Calculated properties

[r2SCAN+rVV10] a 4-atom Mo cluster on α-cristobalite SiO2(101) with 2.4 OSiMe3 and 2.4 OH per nm² (remark: this method missed its lab check; reactions weren't searched for, so a lower one may exist): energy of a form that breaks surface bonds, relative to the lowest intact form = -0.68 eV
[PBEsol] 2-atom manganese nucleus on the clean distorted cubic TaN(100) surface (remark: a soft, vacancy-free slab, unlike the real crystal; the same calculation in r2SCAN+rVV10 missed its lab check; reactions weren't searched for, so a lower one may exist): energy of a form that breaks surface bonds, relative to the lowest intact form = -0.47 eV
[r2SCAN+rVV10] a 6-atom Mo cluster on bare Si(100), with buckled dimers (p(2×2)) (remark: this method missed its lab check; reactions weren't searched for, so a lower one may exist): energy of a form that breaks surface bonds, relative to the lowest intact form = -0.80 eV
[PBEsol] 6-atom Ta cluster on the bare (001) surface of tetragonal, β-Mo2N-type W2N (remark: the surface is metastable, as it has a lower form; the same calculation in r2SCAN+rVV10 missed its lab check; reactions weren't searched for, so a lower one may exist): energy of a form that breaks surface bonds, relative to the lowest intact form = -2.37 eV
[r2SCAN+rVV10] 6-atom Al cluster on Ru(0001), with a full layer of H in fcc hollows (remark: this method missed its lab check; reactions weren't searched for, so a lower one may exist): energy of a form that breaks surface bonds, relative to the lowest intact form = -0.91 eV
[r2SCAN+rVV10] 6-atom Ni cluster on TiN(111) capped by 1 ML NH occupying the N sites of the following layer (remark: an idealized termination; this method missed its lab check; reactions weren't searched for, so a lower one may exist): energy of a form that breaks surface bonds, relative to the lowest intact form = -1.46 eV
[r2SCAN+rVV10] Ti_6 cluster on monolayer WS2 (remark: this method missed its lab check; reactions weren't searched for, so a lower one may exist): energy of a form that breaks surface bonds, relative to the lowest intact form = -5.42 eV